Computed values

crystal & space group & system & experiment & theory & result \\
\hline
NiCuAg$_{3}$ & Cm & - & - & MACE-MPA-0 (machine-learned potential) & mean atomic volume 15.4 Å³ per atom \\
V$_{4}$InZnC$_{2}$ & P-6m2 & - & - & HSE & average DOS within approximately ±0.2 eV of the Fermi level 0.320 states/eV per atom \\
CaInAuAl & Cmc21 & - & - & HSEsol & average DOS within approximately ±0.2 eV of the Fermi level 0.235 states/eV per atom \\
CaTi2O4-type magnesium aluminium oxide & - & - & MgAl2O4 (spinel, Fd-3m): thermal conductivity = 14.6 W/(m K) (300 K) & GGA-PBEsol & lowest q = 0 optical phonon frequency ν$_{opt}$ (minus sign if imaginary) 112.1 1/cm; average κ$_{L}$ at 300 K 14.76 W m-1 K-1; lattice thermal conductivity (κ$_{xx}$ + κ$_{yy}$ + κ$_{zz}$)/3 at 300 K with one isotope per element 14.91 W m-1 K-1 \\
Mg$_{3}$ZnO$_{4}$ & P4/mmm & -1.5% strain applied along the [100] axis & - & PET-MAD-S 1.6 (machine-learned potential) & total energy per atom referenced to zero strain 2.026 meV/atom; uniaxial normal stress (compression negative) -4.715 GPa \\
BaLaTe$_{2}$ & R-3m & - & - & MACE-MPA-0 (machine-learned potential) & Hill shear modulus 22.90 GPa; Hill-averaged Young's modulus 58.13 GPa; elastic stiffness c11 71.51 GPa; elastic stiffness c12 21.72 GPa; elastic stiffness c13 33.59 GPa; elastic stiffness c33 57.45 GPa \\
HfSeS & P3m1 & 1/1 SL & - & rev-vdW-DF2 & computed energy gap 0.57 eV \\
InGaScP3 & P63mc & - & - & r²SCAN & theoretical density 3.701 g/cc; mean NN distance 2.464 angstrom; a-axis length 4.065 angstrom; c-axis length 20.21 angstrom; average Sc-site bond length (4 nearest neighbors) 2.543 angstrom \\